First-principles data

Formula & Symmetry & System & Functional & ΔE$_{f}$ [eV] \\
\hline
Fe7Ni & Im-3m & neutral Fe vacancy, site 6b at 0 0.5 0.5, Fe-rich & DFT-r2SCAN & 1.88 \\
CrP2O7 & P21 & neutral O vacancy, site 2a at 0.28 0.14 0.01, O-rich & r2SCAN+U & 1.39 \\